HSE06 hybrid DFT predicts that Na5Cr3F14 (P21/c) has a theoretical Eg^dir of 5.11 eV. HSE06 hybrid DFT gives Li4ReO5 (P-1) a theoretical Eg of 1.7 eV. r2SCAN meta-GGA predicts that Ni5Ru (Pmmn) has a cell volume per atom of 11 A^3/atom. r2SCAN meta-GGA gives NbW4Si10 (I4/mmm) a density of states at the Fermi level of 0.15 per eV per atom. r2SCAN meta-GGA predicts that RbKCuF4 (Cmcm) has a cell volume per atom of 16 A^3/atom. r2SCAN meta-GGA predicts that TiNb2Pt (Ama2) has a resistivity × MFP, worst axis of 19.3 ×10⁻¹⁶ Ω m². r2SCAN+U+rVV10 predicts that Cs2PbMnBr6 (P-3m1) has a largest magnetic moment from the spin density integrated over an atomic sphere of 4.57 Bohr magnetons. r2SCAN shifted to the HSE06 gap gives Sr2H3Br (P-3m1) an optical absorption edge at 1 μm⁻¹ (direct transitions only) of 3.57 eV, a theoretical energy difference ΔE (absorption onset minus band gap) of 0.54 eV, an optical absorption edge at 10 μm⁻¹ (direct transitions only) of 3.89 eV, a direct contribution to the absorption coefficient at 589 nm of 0.00 per μm and a theoretical maximum power conversion efficiency of a 0.5 μm thick solar cell from direct absorption of 1.8 %. r2SCAN meta-GGA predicts that LaAu2Al5 (Immm) has a real part of the dielectric constant at a wavelength of 633 nm of 4.8 and an absorptive part ε2 of the complex permittivity for 633 nm light of 31. r2SCAN+U gives Fr2RbPuCl6 (Fm-3m) a magnetization M of 0.5 Bohr magnetons per atom. r2SCAN+rVV10 gives C5H8N2 (P21/c) an average atomic basin volume of carbon from Bader analysis of 9.8 Å³, an average atomic basin volume of hydrogen from Bader analysis of 6.2 Å³ and an average atomic basin volume of nitrogen from Bader analysis of 13.5 Å³. r2SCAN+rVV10 predicts that Sr4AuBi2 (R-3m) has an EFG Vzz (Bi) of 0.93 ×10²¹ V/m², a bismuth electric field gradient (EFG) asymmetry parameter of 0.00, an absolute value of eQV_zz/h at the bismuth nucleus of 9.52 MHz and a highest zero-field quadrupole resonance frequency of the Bi nuclei of 1.59 MHz. r2SCAN meta-GGA gives TaRh5Zn4 (P4/mmm) a L* (CIELAB colour) of 77, a CIELAB a* of -1, a yellowness (b*) of 3 and a CIELAB chroma of 3. HSE06 hybrid DFT predicts that KSbPo2 (C2/c) has a theoretical Eg of 0.9 eV. r2SCAN+U+rVV10 predicts that In3Cr2Cl7 (C2/m) has a magnetization M of 0.7 Bohr magnetons per atom. r2SCAN+rVV10 shifted to the HSE06 gap predicts that Na2TbYSe4 (P2/m) (remark: 4f levels left out) has a theoretical energy difference ΔE (absorption onset minus band gap) of 0.92 eV, an optical absorption edge at 10 μm⁻¹ (direct transitions only) of 3.63 eV, a direct contribution to the absorption coefficient at 589 nm of 0.00 per μm and a theoretical maximum power conversion efficiency of a 0.5 μm thick solar cell from direct absorption of 0.9 %.